DFT results

GaIn₂Ag₂ (C2/m, #12); DFT-r2SCAN; average Bader volume of Ag 20.5 Å^3; average Bader volume of In 23.6 Å^3; average Bader volume of Ga 18.3 Å^3
GaFe₃Zr₂ (P6₃/mmc, #194); DFT-r2SCAN; net magnetic moment μ 0.00 Bohr magnetons per atom
Fr2ZnSe2 (Ibam); r2SCAN+rVV10; E_form -1.20 eV/atom
H₂SO₄ (P2₁/c, #14); DFT-HSE06; calculated smallest valence-to-conduction band separation at the same k-point 8.44 eV; calculated band gap in the presence of spin-orbit coupling 8.39 eV
Cs3Mn2H9 (P63/mmc); DFT-r2SCAN; electron DOS effective mass 3.9 m0; effective density of states in the conduction band at 300 K 1.9e+20 cm⁻³; energy offset of the next same-spin conduction band 0.00 eV; m_h* 18 m0; hole DOS effective mass 10 m0; VB effective density of states at 300 K 8.3e+20 cm⁻³
Sn₆Pd₄Y (I4̄2m, #121); DFT-r2SCAN; lightness (L*) 80; colour parameter a* -2; b* -2; metric chroma C*_ab 3
SnAuLaTe₃ (Cmcm, #63); r2SCAN+rVV10; average Bader volume of La 22.6 Å^3; average Bader volume of Au 25.9 Å^3; average Bader volume of Sn 26.1 Å^3; average Bader volume of Te 36.5 Å^3
ordered CuTe₀.₅S₁.₅ (Cc, #9); DFT-r2SCAN; C46 -9.3 GPa
Ga₂AgMgCa (I4̄m2, #119); DFT-r2SCAN; ε_2 at 0.5 eV excluding the intraband (Drude) term 47; ε_2 at 0.75 eV excluding the intraband (Drude) term 28; ε_2 at 1 eV excluding the intraband (Drude) term 18; ε_2 at 1.25 eV excluding the intraband (Drude) term 11; ε_2 at 1.5 eV excluding the intraband (Drude) term 10; ε_2 at 2 eV excluding the intraband (Drude) term 14
CrRb₃F₇ (P4/mbm, #127); DFT-HSE06; maximum magnitude of the atomic-sphere moment μ(Cr) 1.63 μB
UAc₂Cs₂Se₆ (C2/m, #12); r2SCAN+rVV10; electron DOS effective mass 8.5 m0; effective density of states in the conduction band at 300 K 6.2e+20 cm⁻³; energy offset of the next same-spin conduction band 0.00 eV; E_CBM(opposite spin) − E_CBM 0.85 eV; m_h* 6.2 m0; hole DOS effective mass 6.0 m0
FrNiP3O9 (R32); r2SCAN+U; mean atomic volume 16.3 Å³ per atom
SrLaMgNbO6 (I-4); r2SCAN shifted to the HSE06 gap; threshold energy for direct absorption of 1 per micrometer 5.34 eV; calculated optical absorption onset relative to E_g 0.18 eV; threshold energy for direct absorption of 10 per micrometer 5.49 eV; 589 nm absorption coefficient due to k-conserving transitions 0.00 per μm; ideal solar cell efficiency for a 0.5 μm thick absorber with direct absorption only 0.0 %
FeSm₂BaS₅ (I4/mcm, #140); DFT-r2SCAN; shear modulus μ 38.9 GPa; Young's modulus 98.3 GPa; Poisson coefficient 0.26; crystal density 5.30 g/cc; bulk modulus (K) 69.0 GPa; universal anisotropy index (5G_V/G_R + K_V/K_R − 6) 0.06
BiRaKO₄ (I4mm, #107); DFT-r2SCAN; average Bader volume of K 19.5 Å^3; average Bader volume of Ra 28.5 Å^3; average Bader volume of Bi 12.5 Å^3; average Bader volume of O 15.9 Å^3
Pt₆RhMo₂ (C2/m, #12); DFT-r2SCAN; average partial charge on molybdenum by Bader partitioning 1.26 e; average partial charge on rhodium by Bader partitioning -0.10 e; average partial charge on platinum by Bader partitioning -0.40 e